Computed values

Compound & Symmetry & Method & Average volume per atom [A^3/atom] \\
\hline
BaMg4Te5 & P2_13, no. 198 & r2SCAN+rVV10 & 34.8 \\